Simulation summary

- Co2Mn3O9 (#2): r2SCAN+U largest atom-resolved magnetic moment 2.58 Bohr magnetons, μ_0M_s 0.00 T, energy by which FM order is favored over the best competing order -19 meV per magnetic atom
- Ba5Ga2 (#72), (301) slab: r2SCAN+rVV10 surface formation energy 0.5 J m-2